orthorhombic Ba2CuO3 (Immm), (100) surface plane, 5.6 Å film
functional: PBEsol
surface energy per unit area: 1.3 J/m²